Calculated properties

Compound, Symmetry, Functional, Remark, InAlSn4P2–InGaSn4P2 mixing energy (P-6m2 endmembers as reference) [meV atom⁻¹]
In2AlGaSn8P4, P-6m2, LDA, doubtful: it includes the strain energy of another functional's geometry, -0.269